{"formula": "Pb2Hg3ZnS6", "sg": "P3m1", "xc": "PET-OMat-S (machine-learned potential)", "V/N [Å³ per atom]": 28.6}
{"formula": "MgVF6", "sg": "Fm-3m, no. 225", "xc": "MACE-MPA-0 (machine-learned potential)", "V/N [Å³ per atom]": 14.9}